With DFT-r2SCAN, we obtain for CdH6Si (R-3) a volumetric mass density of 3.219 g/cc, an average nearest-neighbor distance of 1.644 Å, an a-axis length of 4.605 Å, a c lattice constant of 12.35 Å and a H-site bond distance averaged over the first neighbor shell of 1.596 Å.

Calculations on Cl4PbRb2 (C2/m) with PET-OMat-S (machine-learned potential) (remark: doubtful: it relaxed to a cell whose proportions differ from the given one's by over 8%) yield a ΔE_f of -1.8 eV/atom.

With DFT-PBEsol, we obtain for iron(II) diphosphate (C2/m) a max. atomic spin moment m_s of 3.602 μ_B.

Calculations on FePtRh (P4/nmm) with DFT-r2SCAN yield a density of states within about 0.2 eV of the Fermi energy of 0.957 states/eV per atom, a spin polarization P close to the Fermi level of -7.52 % and a max. atomic spin moment m_s of 3.169 μ_B.

Calculations on As3Cd2CsMg2 (Pmmm) with DFT-r2SCAN yield a volumetric mass density of 4.756 g/cc, an average nearest-neighbor distance of 2.838 Å, an a-axis length of 4.475 Å, a lattice constant b of 4.506 Å, a c lattice constant of 10.93 Å and an average nearest-neighbor distance at the 8-coordinate Cd site of 2.962 Å.

Calculations on CuOScTe (R-3m) with DFT-r2SCAN yield a cell volume per atom of 17 A^3/atom.

With DFT-PBEsol, we obtain for Cd4ZnHgSe5Te (Cm) a cell volume per atom of 28 A^3/atom.

Calculations on Cr2O8Sr3 (R-3m) (+1.5% [0001] uniaxial strain) with mBEEF yield a density of states within about 0.4 eV of the Fermi energy of 0.382 states/eV per atom, a spin polarization P close to the Fermi level of 100 % and a max. atomic spin moment m_s of 1.021 μ_B.